DFT results

Q: What does HSE give for a (001) surface slab of CmAs (thickness ca. 12 Å, Cm → Er substitution at the outermost Cm positions)?
A: The electronic DOS in a window of about ±0.2 eV centered on the Fermi energy is 0.028 states/eV per atom, the spin polarization near the Fermi level is 89.64 % and the max. atomic spin moment m$_s$ is 6.827 μ_B.

Q: What does GGA-PBEsol give for U$_2$SbN$_2$(100) surface [I4/mmm] (5.7-Å-thick slab)?
A: The electronic DOS in a window of about ±0.2 eV centered on the Fermi energy is 2.215 states/eV per atom, the spin polarization near the Fermi level is 89.52 % and the max. atomic spin moment m$_s$ is 1.392 μ_B.

Q: What does GGA-PBEsol give for Ba$_2$SrZn(110) surface [P4mm] (8.5-Å-thick slab)?
A: The electronic DOS in a window of about ±0.2 eV centered on the Fermi energy is 1.325 states/eV per atom.

Q: What does GGA-PBEsol give for PtTe(101) surface [P4$_2$/mmc] (3.4-Å-thick slab) (remark: doubtful)?
A: The electronic DOS in a window of about ±0.2 eV centered on the Fermi energy is 0.831 states/eV per atom.

Task: estimate the r²SCAN+SOC result for V$_3$Ru(110) surface [Fm$\bar{3}$m] (6.3-Å-thick slab).
Answer: electronic DOS in a window of about ±0.2 eV centered on the Fermi energy 1.185 states/eV per atom

Task: estimate the GGA-PBEsol result for PtNi$_2$CuAl$_4$(110) surface [P4mm] (10.3-Å-thick slab).
Answer: electronic DOS in a window of about ±0.2 eV centered on the Fermi energy 0.372 states/eV per atom

Task: estimate the N12 result for the (110) surface of Ti5Pd3 [P4/mmm] (4.1 Å film).
Answer: electronic DOS in a window of about ±0.2 eV centered on the Fermi energy 1.694 states/eV per atom

Q: What does HSE give for the (110) surface of Ca5Mg4Y [P4/mmm] (10.9 Å film) (remark: doubtful)?
A: The electronic DOS in a window of about ±0.2 eV centered on the Fermi energy is 0.792 states/eV per atom.